First-principles data

- HfO2 (Pca21), C on O's site next to F on O's site, charge 0, spin 1/2, on the O site with 3 Hf at a mean 2.10 Å and the O site with 4 Hf at a mean 2.18 Å, about C1 symmetry, nucleus: O with 4 Hf at 2.14 to 2.25 Å, 2.53 Å from the atom with the most spin: PBEsol on HSE06 geometries (remark: this charge is never the stable one; the electron may be partly the host's own; the sign means little, as η is near 1) electric quadrupole interaction constant eQV_zz/h of O-17 1.10 MHz
- monoclinic ZrO2 (P21/c), Sc on Zr's site next to Ti on Zr's site, charge 0, spin 1/2, about C1 symmetry, nucleus: O with 2 Zr at 2.05 to 2.07 Å and 1 Sc at 2.12 Å, 2.69 Å from the atom with the most spin: r2SCAN on HSE06 geometries (remark: a lower, rearranged state exists) electric quadrupole interaction constant eQV_zz/h of O-17 1.27 MHz, spin density integrated over the atom's Voronoi cell 0.080 electrons
- α-Al2O3 (R-3c), Cl on O's site next to Ga on Al's site, charge +2, spin 1/2, about C1 symmetry, nucleus: O with 4 Al at 1.90 to 2.10 Å, 2.34 Å from the atom with the most spin: r2SCAN on HSE06 geometries electric quadrupole interaction constant eQV_zz/h of O-17 -3.69 MHz, spin density integrated over the atom's Voronoi cell 0.313 electrons
- HfZrO4 (Pc), C on O's site next to Sr on Hf's site, polar orthorhombic phase, Hf and Zr in alternate (001) planes, charge -1, spin 1/2, on the O site with 2 Hf and 1 Zr at a mean 2.11 Å, about C1 symmetry, nucleus: O with 2 Hf at 2.13 to 2.28 Å and 2 Zr at 2.18 to 2.20 Å, 2.62 Å from the atom with the most spin: r2SCAN on HSE06 geometries electric quadrupole interaction constant eQV_zz/h of O-17 -1.35 MHz, spin density integrated over the atom's Voronoi cell 0.030 electrons
- β-gallium oxide (C2/m, monoclinic), nitrogen–lithium complex (N_O–Li_Ga), charge +1, spin 1, on the Ga site with 4 O at a mean 1.84 Å and the O site with 3 Ga at a mean 1.91 Å, about C1 symmetry, nucleus: O with 3 Ga at 1.84 to 1.92 Å, 2.61 Å from the atom with the most spin: r2SCAN on HSE06 geometries electric quadrupole interaction constant eQV_zz/h of O-17 6.95 MHz, spin density integrated over the atom's Voronoi cell 0.029 electrons
- rutile (titanium dioxide), rhenium atom occupying a titanium lattice site (Re_Ti), charge 0, spin 3/2, about D2h symmetry, nucleus: O with 3 Ti at 1.92 to 2.00 Å, 4.62 Å from the atom with the most spin, mean of 4 alike: PBEsol on HSE06 geometries (remark: the sign means little, as η is near 1) electric quadrupole interaction constant eQV_zz/h of O-17 -1.21 MHz
- α-quartz germanium dioxide (P3121, trigonal), yttrium–phosphorus complex (Y_Ge–P_Ge), charge +1, spin 1/2, about C1 symmetry, nucleus: O with 1 Ge at 1.81 Å and 1 Y at 2.48 Å, with the most spin: r2SCAN on HSE06 geometries (remark: a lower, rearranged state exists) electric quadrupole interaction constant eQV_zz/h of O-17 -13.2 MHz, spin density integrated over the atom's Voronoi cell 0.872 electrons
- α-quartz SiO2 (P3221), Al on Si's site next to S on O's site, charge 0, spin 1/2, about C1 symmetry, nucleus: O with 2 Si at 1.62 Å, 3.11 Å from the atom with the most spin: r2SCAN on HSE06 geometries electric quadrupole interaction constant eQV_zz/h of O-17 -5.12 MHz, spin density integrated over the atom's Voronoi cell 0.026 electrons